DFT results

According to MACE-MPA-0+D3(BJ) (machine-learned potential), Ga2AsN (Cm, #8) has an energy relative to the composition-weighted average of GaN and GaAs in their P63mc forms of 242.2 meV per atom.